Calculations on Cs₂CuCrF₆ [I4/mmm] with PBE+U yield a largest atomic spin magnetic moment of 2.930 μ_B.
With PBE+U, we obtain for LiNiZrO₄ [Pmc2₁] a largest atomic spin magnetic moment of 1.300 μ_B.
With PBE+U, we obtain for ordered Cs₁.₅K₀.₅MnF₆ [P-4m2] a largest atomic spin magnetic moment of 2.970 μ_B.
Calculations on MnI2 [P-3m1] (at 8 GPa) with HSE06 hybrid DFT (remark: not the ground state) yield a largest atomic spin magnetic moment of 4.460 μ_B. In experiments on MnI2 (hexagonal, P-3m1) at ambient pressure, the ordered moment is 4.6 μB (for Mn, neutron diffraction).